Calculated properties

Crystal	Symmetry	Method	Highest phonon frequency [cm-1]	Mean phonon frequency [cm-1]	Debye temperature of the mean phonon frequency [K]	Widest phonon gap [cm-1]	Zero point energy [meV/atom]	Isochoric specific heat at 298 K [J/(g K)]
cubic Sc6Al2N	Fm-3m, No. 225	r2SCAN	479	226	433	111	42.0	0.595